compound	space group	case	method	ionization potential [eV]
(0 1 0) Sn2Ge3SeTe4 surface	Imm2	12.0 Å thick	HSE06	3.9
(1 1 0) RbAuSeS2 surface	C2/c	10.9 Å thick	PBEsol	5.2
In2Al3P3As2	Imm2	(010) surface, 8.1 Å film	EV93	4.9
(1 0 0) CsNaPo surface	P4/nmm	5.4 Å thick	TASK	2.8
InNbO4	P2/c	(001) surface, 7.7 Å film	optB86b-vdW	6.7
(10-11) BaCa2P2 surface	P-3m1	14.5 Å thick	optB88-vdW	3.4
(11-20) SnGe3S2Se2 surface	R3m	7.8 Å thick	LDA	4.9
NaNiO6I	P312	(11-20) surface, 9.9 Å film	r2SCAN+rVV10	7.3